Computed values

CdCoC₂O₆ (space group R3̄), Fᵢ⁰ center, 40-atom host supercell by GGA-PBEsol -> total spin magnetic moment of the cell 9 μB, maximum local spin moment 2.567 μB
FrOsF₆ (space group R3̄), Fᵢ⁰ center, 24-atom host supercell by r²SCAN (remark: doubtful: the moment doesn't fit the electron count, so bands are partly filled on this k-mesh) -> total spin magnetic moment of the cell 9.089 μB, maximum local spin moment 2.179 μB
Ta₂VO₆ (space group C2/m), F_O center (next to 1 Ta), 1 out of 24 by GGA-PBEsol -> total spin magnetic moment of the cell 13 μB, maximum local spin moment 2.209 μB
KNaZn₃O₄ (space group Cm), Vac_Zn⁰ center (site 3 of 3), 27-atom host supercell by AM05 -> total spin magnetic moment of the cell 1.928 μB, maximum local spin moment 0.475 μB
Hf₄Cr₃C₂N₅ (space group R3m), S_N center (site 1 of 5), S doping level: 20% by HSE -> total spin magnetic moment of the cell 8.023 μB, maximum local spin moment 2.737 μB
α-MnMoO4 (space group C2/m), Al substituting for Mn (site 2 of 2), 25% Al by r²SCAN+rVV10 (remark: not the ground state) -> total spin magnetic moment of the cell 16 μB, maximum local spin moment 4.191 μB
Ac₂MnNiO₆ (space group C2/m), Ge_Mn center, 1 out of 4 by r²SCAN -> total spin magnetic moment of the cell 17 μB, maximum local spin moment 2.797 μB
calcium fluoride (CaF₂) (space group P6̄2m), Vac_Ca⁰ center (site 2 of 2), 27-atom host supercell by r²SCAN+D3(BJ) -> total spin magnetic moment of the cell 2 μB, maximum local spin moment 0.316 μB
rubidium calcium hydride (RbCaH₃) (space group Pm3̄m), Y_Ca center, 1 out of 8 by r²SCAN (remark: doubtful) -> total spin magnetic moment of the cell 0.333 μB, maximum local spin moment 0.053 μB
Ba₄SiGe (space group R3̄m), Vac_Ba⁰ center (next to 3 Ge and 1 Si), 24-atom host supercell by r²SCAN+D3(BJ)-ATM (remark: doubtful: the moment doesn't fit the electron count, so bands are partly filled on this k-mesh) -> total spin magnetic moment of the cell 0.663 μB, maximum local spin moment 0.071 μB
RaPdO3 (space group P63mc), Cu substituting for Pd, 1 in 6 by HSE -> total spin magnetic moment of the cell 1 μB, maximum local spin moment 0.441 μB
Li₂MnF₅ (space group C2/c), Vac_F⁰ center (next to 2 Li and 1 Mn), 32-atom host supercell by AM05 -> total spin magnetic moment of the cell 1 μB, maximum local spin moment 4.494 μB
Cs2TeI6 (space group Fm-3m), neutral I vacancy, 36-atom cell by r²SCAN -> total spin magnetic moment of the cell 1 μB, maximum local spin moment 0.384 μB
CdZn₃O₄ (space group Pmn2₁), Ag_Cd center, 1 out of 4 by TASK -> total spin magnetic moment of the cell 1 μB, maximum local spin moment 0.267 μB
cubic CaSiO3 perovskite (space group Pm-3m), Hf substituting for Ca, 1 in 8 by N12 (remark: doubtful: the moment doesn't fit the electron count, so bands are partly filled on this k-mesh) -> total spin magnetic moment of the cell 1.509 μB, maximum local spin moment 0.902 μB
W₃MoS₇Se (space group Pm), W_S⁰ center (site 5 of 7), 24-atom host supercell by optB88-vdW -> total spin magnetic moment of the cell 2.002 μB, maximum local spin moment 1.299 μB
Nb₃Ni₅Sb₅ (space group C2), Mn_Nb center (site 1 of 2), 1 out of 6 by GAM (remark: doubtful: the moment doesn't fit the electron count, so bands are partly filled on this k-mesh) -> total spin magnetic moment of the cell 3.265 μB, maximum local spin moment 3.964 μB
hexagonal gallium(III) sulfide, Cd_Ga center (site 2 of 2), 1 out of 12 by r²SCAN+D3(BJ) -> total spin magnetic moment of the cell 1 μB, maximum local spin moment 0.391 μB
scheelite-type BaWO4 (space group I41/a), Cu substituting for W, 12.5% Cu by MS1 -> total spin magnetic moment of the cell 5 μB, maximum local spin moment 0.992 μB
In₃GaAl₂P₆ (space group Cm), Vac_Al⁰ center (site 1 of 2), 36-atom host supercell by r²SCAN+rVV10 -> total spin magnetic moment of the cell 1 μB, maximum local spin moment 0.108 μB
NaAgMnTe2 (space group P3m1), S substituting for Te (next to 1 Ag and 3 Mn), 1 in 12 by r²SCAN+rVV10 (remark: not the ground state) -> total spin magnetic moment of the cell 30 μB, maximum local spin moment 4.535 μB
CsNiBr3 (space group P63/mmc), neutral H interstitial, 30-atom cell by LDA -> total spin magnetic moment of the cell 11 μB, maximum local spin moment 1.323 μB
MgZn3Se2Te2 (space group P3m1), Sb substituting for Zn (next to 1 Se and 3 Te), 1 in 12 by LDA (remark: doubtful) -> total spin magnetic moment of the cell 0.444 μB, maximum local spin moment 0.267 μB
SiGe (space group P-6m2), neutral Ge vacancy (site 2 of 3), 36-atom cell by GGA-PBEsol (remark: doubtful) -> total spin magnetic moment of the cell 0.498 μB, maximum local spin moment 0.051 μB
CsRbCdHgSb₂ (space group P3m1), In_Hg center, 1 out of 4 by r²SCAN+D3(BJ)-ATM (remark: doubtful: the moment doesn't fit the electron count, so bands are partly filled on this k-mesh) -> total spin magnetic moment of the cell 0.561 μB, maximum local spin moment 0.103 μB
GaAl3As3Sb (space group P3m1), neutral As vacancy (next to 3 Al and 1 Ga), 32-atom cell by HSE (remark: doubtful) -> total spin magnetic moment of the cell 0.500 μB, maximum local spin moment 0.040 μB
stannite-type Cu₂ZnSiTe₄, Se_Cu center, 1 out of 10 by r²SCAN+rVV10 (remark: doubtful) -> total spin magnetic moment of the cell 0.254 μB, maximum local spin moment 0.048 μB
Mg₄CdZn₃O₈ (space group P3m1), Fe_Zn center (site 2 of 3), 1 out of 12 by GGA-PBEsol (remark: doubtful: the moment doesn't fit the electron count, so bands are partly filled on this k-mesh) -> total spin magnetic moment of the cell 4.288 μB, maximum local spin moment 3.468 μB
barium aluminate (BaAl₂O₄) (space group P6₃22), Zr_Al center, 1 out of 12 by HLE17 -> total spin magnetic moment of the cell 0.996 μB, maximum local spin moment 0.161 μB
K2ScInO4 (space group P2/m), P substituting for O (next to 2 In and 1 Sc), 1 in 16 by GGA-PBEsol -> total spin magnetic moment of the cell 1 μB, maximum local spin moment 0.438 μB
Pb₅SnS₃Se₃ (space group P3m1), N_S center (site 1 of 3), 1 out of 9 by M06-SX (remark: doubtful) -> total spin magnetic moment of the cell 0.498 μB, maximum local spin moment 0.038 μB
cubic perovskite TlMnCl3 (space group Pm-3m), Fe substituting for Mn, 1 in 6 by r²SCAN+rVV10 -> total spin magnetic moment of the cell 1 μB, maximum local spin moment 4.480 μB